When tetrakis(dimethylamido)hafnium adsorbed on a full inhibitor layer of (dimethylamino)trimethylsilane (bound by SiMe3(NMe2) → SiC3H9* + C2H6N*; 1.2 per nm²) on tungsten (110) surface with an ordered (2×1) oxygen adlayer in three-fold hollows at half-monolayer coverage (surface cell area 1.70 nm²) is calculated with r2SCAN+rVV10 (remark: not checked against measurements), the molecular adsorption energy, E(surface + molecule) − E(surface) − E(molecule) is -0.91 eV. We ran rev-vdW-DF2//r2SCAN+rVV10 on tricarbonyl(trimethylenemethane)ruthenium adsorbed on a full inhibitor layer of FC6H4NH2 (bound by FC6H4NH2 → C6H5NF* + ½ H2; 2.5 per nm²), less one molecule per cell, on bare Ru(0001) surface (surface cell area 1.57 nm²) (remark: not checked against measurements; it binds more strongly between the inhibitors) and found that its molecular adsorption energy, E(surface + molecule) − E(surface) − E(molecule) is -0.21 eV. We ran optB88-vdW//r2SCAN+rVV10 on hydridodimethylaluminium adsorbed on a full inhibitor layer of aniline (bound by aniline → C6H6N* + ½ H2; 4.5 per nm²), less one molecule per cell, on clean (100) surface of TiN (surface cell area 1.78 nm²) (remark: not checked against measurements) and found that its molecular adsorption energy, E(surface + molecule) − E(surface) − E(molecule) is -1.83 eV. We ran HSE06-D3(BJ)//r2SCAN+rVV10 on bis(N,N'-diisopropylacetamidinato)cobalt adsorbed on a full inhibitor layer of (dimethylamino)trimethylsilane (bound by SiMe3(NMe2) + H* → SiC3H9* + C2H7N; 2.8 per nm²), less one molecule per cell, on amorphous SiO2 with 4.1 OH per nm² (1.45 nm² cell) (remark: not checked against measurements; one patch of a glass that a learned potential made; the slab has a lower form) and found that its molecular adsorption energy, E(surface + molecule) − E(surface) − E(molecule) is -0.84 eV.